DFT results

Within TASK on r2SCAN geometries, the I2 stacking fault on (0001) in CdS (P63mc) (under 3% compressive strain along the plane's normal, counting the work against that constant stress, repeated every 53 Å) (remark: not checked against measurements) is found to have a calculated bandgap narrowing of 0.048 eV, a valence band edge shift with respect to the perfect crystal of 0.013 eV and a conduction band minimum relative to that of the pristine bulk of -0.035 eV.
The triple Shockley stacking fault (5,3) on (0001) in SiC (P63mc) (4H polytype, Zhdanov numbers counted towards the Si face, repeated every 60 Å) was studied in TASK on r2SCAN geometries (remark: not checked against measurements), where its calculated bandgap narrowing equals 0.621 eV, its valence band edge shift with respect to the perfect crystal equals 0.047 eV and its conduction band minimum relative to that of the pristine bulk equals -0.574 eV.
Within r2SCAN meta-GGA, the APB on (110) in aluminum antimonide (F-43m, no. 216) (after sliding sideways from the ideal structure, repeated every 30 Å) (remark: not checked against measurements) is found to have a calculated bandgap narrowing of 0.371 eV, a valence band edge shift with respect to the perfect crystal of 0.295 eV and a conduction band minimum relative to that of the pristine bulk of -0.076 eV.
Within TASK on r2SCAN geometries, the intrinsic SF on (111) in boron arsenide (F-43m, no. 216) (under 3% tensile strain along the plane's normal, counting the work against that constant stress, repeated every 48 Å) (remark: not checked against measurements; a shift away from the gap comes only from the repetition) is found to have a calculated bandgap narrowing of 0.002 eV, a valence band edge shift with respect to the perfect crystal of 0.040 eV and a conduction band minimum relative to that of the pristine bulk of 0.038 eV.
The (111) CTB in indium(III) phosphide (F-43m, no. 216) (a rotation twin, under 3% compressive strain along the plane's normal, counting the work against that constant stress, repeated every 36 Å) was studied in TASK on r2SCAN geometries (remark: not checked against measurements; a shift away from the gap comes only from the repetition), where its calculated bandgap narrowing equals -0.019 eV, its valence band edge shift with respect to the perfect crystal equals -0.006 eV and its conduction band minimum relative to that of the pristine bulk equals 0.013 eV.
Within TASK on r2SCAN geometries, the I1 stacking fault on (0001) in GaN (P63mc) (under 3% compressive strain along the plane's normal, counting the work against that constant stress, repeated every 48 Å) (remark: not checked against measurements) is found to have a calculated bandgap narrowing of 0.035 eV, a valence band edge shift with respect to the perfect crystal of 0.007 eV and a conduction band minimum relative to that of the pristine bulk of -0.028 eV.
Within r2SCAN meta-GGA, the I_2 stacking fault on (0001) in beryllia (P63mc, no. 186) (under 3% compressive strain along the plane's normal, counting the work against that constant stress, repeated every 51 Å) (remark: not checked against measurements) is found to have a calculated bandgap narrowing of 0.305 eV, a valence band edge shift with respect to the perfect crystal of 0.042 eV and a conduction band minimum relative to that of the pristine bulk of -0.263 eV.
Within r2SCAN meta-GGA, the prism-plane stacking fault with (11-20) fault plane in zinc(II) oxide (P63mc, no. 186) (with a shift of 1/2[1-101], repeated every 31 Å) (remark: not checked against measurements; a shift away from the gap comes only from the repetition) is found to have a calculated bandgap narrowing of 0.001 eV, a valence band edge shift with respect to the perfect crystal of 0.016 eV and a conduction band minimum relative to that of the pristine bulk of 0.015 eV.
Within HSE06 on r2SCAN geometries, the intrinsic SF on (111) in gallium antimonide (F-43m, no. 216) (under 3% tensile strain along the plane's normal, counting the work against that constant stress, repeated every 51 Å) (remark: not checked against measurements; a shift away from the gap comes only from the repetition) is found to have a calculated bandgap narrowing of 0.009 eV, a valence band edge shift with respect to the perfect crystal of 0.018 eV and a conduction band minimum relative to that of the pristine bulk of 0.009 eV.
The coherent twin boundary on (111) in AlN (F-43m) (a rotation twin, repeated every 36 Å) was studied in TASK on r2SCAN geometries (remark: not checked against measurements; a shift away from the gap comes only from the repetition), where its calculated bandgap narrowing equals 0.016 eV, its valence band edge shift with respect to the perfect crystal equals 0.059 eV and its conduction band minimum relative to that of the pristine bulk equals 0.043 eV.
Within TASK on r2SCAN geometries, the shifted antiphase boundary on (110) in BeSe (F-43m) (after sliding sideways from the ideal structure, repeated every 30 Å) (remark: not checked against measurements; a shift away from the gap comes only from the repetition) is found to have a calculated bandgap narrowing of 0.090 eV, a valence band edge shift with respect to the perfect crystal of 0.091 eV and a conduction band minimum relative to that of the pristine bulk of 0.002 eV.
The prism-plane stacking fault with (11-20) fault plane in germanium (P63/mmc, no. 194) (with a shift of 1/2[1-101], repeated every 30 Å) was studied in TASK on r2SCAN geometries (remark: not checked against measurements), where its calculated bandgap narrowing equals 0.059 eV, its valence band edge shift with respect to the perfect crystal equals 0.036 eV and its conduction band minimum relative to that of the pristine bulk equals -0.023 eV.
The 3-layer microtwin on (111) in carbon (Fd-3m, no. 227) (both faces together, repeated every 49 Å) was studied in HSE06 on r2SCAN geometries (remark: not checked against measurements; a shift away from the gap comes only from the repetition), where its calculated bandgap narrowing equals -0.007 eV, its valence band edge shift with respect to the perfect crystal equals 0.034 eV and its conduction band minimum relative to that of the pristine bulk equals 0.041 eV.
The intrinsic SF on (111) in zinc(II) sulfide (F-43m, no. 216) (under 2% compressive biaxial strain in the plane, repeated every 44 Å) was studied in r2SCAN meta-GGA (remark: not checked against measurements; a shift away from the gap comes only from the repetition), where its calculated bandgap narrowing equals -0.005 eV, its valence band edge shift with respect to the perfect crystal equals 0.003 eV and its conduction band minimum relative to that of the pristine bulk equals 0.008 eV.
Within TASK on r2SCAN geometries, the 3-layer microtwin on (111) in cadmium telluride (F-43m, no. 216) (both faces together, repeated every 57 Å) (remark: not checked against measurements; a shift away from the gap comes only from the repetition) is found to have a calculated bandgap narrowing of -0.005 eV, a valence band edge shift with respect to the perfect crystal of 0.003 eV and a conduction band minimum relative to that of the pristine bulk of 0.008 eV.
The (111) extrinsic stacking fault in aluminum arsenide (F-43m, no. 216) (repeated every 52 Å) was studied in r2SCAN meta-GGA (remark: not checked against measurements; a shift away from the gap comes only from the repetition), where its calculated bandgap narrowing equals -0.009 eV, its valence band edge shift with respect to the perfect crystal equals 0.020 eV and its conduction band minimum relative to that of the pristine bulk equals 0.029 eV.
Within r2SCAN meta-GGA, the (111) CTB in silicon (Fd-3m, no. 227) (under 3% tensile strain along the plane's normal, counting the work against that constant stress, repeated every 36 Å) (remark: not checked against measurements; a shift away from the gap comes only from the repetition) is found to have a calculated bandgap narrowing of -0.032 eV, a valence band edge shift with respect to the perfect crystal of 0.024 eV and a conduction band minimum relative to that of the pristine bulk of 0.056 eV.
The (111) extrinsic stacking fault in zinc(II) selenide (F-43m, no. 216) (repeated every 52 Å) was studied in HSE06 on r2SCAN geometries (remark: a shift away from the gap comes only from the repetition), where its calculated bandgap narrowing equals -0.003 eV, its valence band edge shift with respect to the perfect crystal equals 0.005 eV and its conduction band minimum relative to that of the pristine bulk equals 0.008 eV.
Within TASK on r2SCAN geometries, the APB on (110) in cadmium selenide (F-43m, no. 216) (after sliding sideways from the ideal structure, repeated every 30 Å) (remark: not checked against measurements) is found to have a calculated bandgap narrowing of 1.148 eV, a valence band edge shift with respect to the perfect crystal of 0.917 eV and a conduction band minimum relative to that of the pristine bulk of -0.231 eV.
The embedded four-layer slab with cubic stacking on (0001) in indium(III) arsenide (P63mc, no. 186) (both faces together, repeated every 57 Å) was studied in TASK on r2SCAN geometries (remark: not checked against measurements; a shift away from the gap comes only from the repetition), where its calculated bandgap narrowing equals 0.023 eV, its valence band edge shift with respect to the perfect crystal equals -0.004 eV and its conduction band minimum relative to that of the pristine bulk equals -0.027 eV.
Within HSE06 on r2SCAN geometries, the (111) extrinsic stacking fault in zinc telluride (F-43m, no. 216) (repeated every 57 Å) (remark: a shift away from the gap comes only from the repetition) is found to have a calculated bandgap narrowing of -0.001 eV, a valence band edge shift with respect to the perfect crystal of 0.006 eV and a conduction band minimum relative to that of the pristine bulk of 0.007 eV.
Within HSE06 on r2SCAN geometries, the (0001) I1 intrinsic stacking fault in boron nitride (P63mc, no. 186) (repeated every 48 Å) (remark: a shift away from the gap comes only from the repetition) is found to have a calculated bandgap narrowing of -0.051 eV, a valence band edge shift with respect to the perfect crystal of -0.003 eV and a conduction band minimum relative to that of the pristine bulk of 0.048 eV.
Within TASK on r2SCAN geometries, the APB on (110) in indium(III) antimonide (F-43m, no. 216) (after sliding sideways from the ideal structure, under 2% compressive biaxial strain in the plane, repeated every 30 Å) (remark: not checked against measurements) is found to have a calculated bandgap narrowing of 0.148 eV, a valence band edge shift with respect to the perfect crystal of 0.095 eV and a conduction band minimum relative to that of the pristine bulk of -0.053 eV.
Within HSE06 on r2SCAN geometries, the coherent (111) twin boundary with anions at the boundary plane in lead(II) telluride (Fm-3m, no. 225) (repeated every 30 Å) (remark: not checked against measurements) is found to have a calculated bandgap narrowing of 0.093 eV, a valence band edge shift with respect to the perfect crystal of 0.039 eV, a conduction band minimum relative to that of the pristine bulk of -0.054 eV and a calculated band gap of the perfect crystal of 1.193 eV.
The (10-10) inversion domain boundary with the Holt structure in gallium(III) phosphide (P63mc, no. 186) (after sliding sideways from the ideal structure, repeated every 30 Å) was studied in r2SCAN meta-GGA (remark: not checked against measurements), where its calculated bandgap narrowing equals 0.391 eV, its valence band edge shift with respect to the perfect crystal equals 0.264 eV and its conduction band minimum relative to that of the pristine bulk equals -0.127 eV.
The (11-20) IDB* in gallium(III) arsenide (P63mc, no. 186) (repeated every 30 Å) was studied in r2SCAN meta-GGA (remark: not checked against measurements; a shift away from the gap comes only from the repetition), where its calculated bandgap narrowing equals -0.040 eV, its valence band edge shift with respect to the perfect crystal equals -0.014 eV and its conduction band minimum relative to that of the pristine bulk equals 0.026 eV.
The (111) extrinsic stacking fault in aluminium phosphide (F-43m, no. 216) (repeated every 51 Å) was studied in TASK on r2SCAN geometries (remark: not checked against measurements; a shift away from the gap comes only from the repetition), where its calculated bandgap narrowing equals -0.016 eV, its valence band edge shift with respect to the perfect crystal equals 0.021 eV and its conduction band minimum relative to that of the pristine bulk equals 0.038 eV.